compound & functional & remark & distance to the nearest Cu atom (at its lowest site) [Å] & height above the clean surface's outermost atom (at its lowest site) [Å] & Bader charge (at its lowest site) [e] & magnitude of its Hirshfeld spin moment (at its lowest site) [μB] \\
\hline
a single Cu adatom on Cu(111) with Bi in a quarter of its top layer & r2SCAN+rVV10 & the added element's arrangement is assumed & 2.39 & 0.81 & 0.03 & 0.00 \\